DFT results

Formula & Space group & Method & Conduction-band effective mass [m0] \\
\hline
Al2Cu2SSe3 & C2, #5 & mTASK & 0.25 \\
TiYNO2 & I212121, #24 & WC & 0.73 \\